Compound, Symmetry, Theory, Electron density of states mass [m_e], Effective density of conduction states at 300 K [per cm³], Distance to the next conduction band of its spin [eV], Distance to the conduction bottom of the other spin [eV], Hole density of states mass [m_e], Effective density of valence states at 300 K [per cm³]
Tl2PbPaBr8, P2/m, r2SCAN+rVV10, 7.7, 5.3e+20, 0.00, 0.34, 16, 1.6e+21